First-principles data

WMo9Ge6 in C2, Pb substituting for Mo (6-fold site), 1 in 18
functional: vdW-DF-cx
remark: doubtful: it includes the strain energy of another functional's geometry
substitution energy: 4.3 eV

InAl3B2P6 in P3m1, Pb dopant on an Al site (site 1 of 3), 1 in 9
functional: SCAN
remark: doubtful: it includes the strain energy of another functional's geometry
substitution energy: 3.1 eV

Y5Sb3 in P6_3/mcm, La dopant on an Y site (15-fold site), 1 in 20
functional: r2SCAN+rVV10
substitution energy: 0.1 eV

In3GaAl3P7 in R3m, Mg dopant on an In site (site 1 of 3), 1 in 9
functional: optB88-vdW
remark: doubtful: it includes the strain energy of another functional's geometry
substitution energy: -0.2 eV

Ca6PdSb2 in P-62m, As substituting for Sb, 1 in 6
functional: rMS-RPBEl
remark: doubtful: it includes the strain energy of another functional's geometry
substitution energy: -0.1 eV

Ta5Si3 in Fmmm, Pb substituting for Ta (11-fold site), 1 in 20
functional: r²SCAN
substitution energy: 4.8 eV

Sc4Rh2AuCu in R-3m, Co dopant on a Cu site, 1 in 4
functional: HSE06
substitution energy: 0.5 eV

Hg2STe in I-42d, I substituting for S, 1 in 8
functional: LDA
remark: doubtful: it includes the strain energy of another functional's geometry
substitution energy: 0.1 eV

L12 Pd3Sn, Au dopant on a Pd site, 1 in 24
functional: r2SCAN+rVV10
substitution energy: 0.4 eV

In7P3As4 in R3, Te dopant on an As site (site 2 of 2), 1 in 8
functional: r²SCAN
remark: doubtful
substitution energy: 0.4 eV

cadmium stannate in Pbam, As dopant on a Cd site, 1 in 8
functional: HSE06
remark: doubtful: it includes the strain energy of another functional's geometry
substitution energy: 1.9 eV

NbCu2Zn3 in P4/mmm, Sn dopant on a Zn site (14-fold site), 1 in 12
functional: optPBE-vdW
remark: doubtful: it includes the strain energy of another functional's geometry
substitution energy: 0.6 eV

Ba5Sr2Ca5 in C2/m, La dopant on a Sr site, 1 in 6
functional: PBEsol
substitution energy: 0.5 eV

W in Im-3m, Cd substituting for W, 1 in 32
functional: optB88-vdW
remark: doubtful: it includes the strain energy of another functional's geometry
substitution energy: 2.3 eV

Mo5RuPtAl in Pmm2, Pd dopant on a Pt site, 1 in 4
functional: r²SCAN
substitution energy: 0.8 eV

LaCu2Sb2 in Cmme, Cd dopant on a Sb site (4-fold site), 1 in 12
functional: r2SCAN-L
remark: doubtful: it includes the strain energy of another functional's geometry
substitution energy: 0.0 eV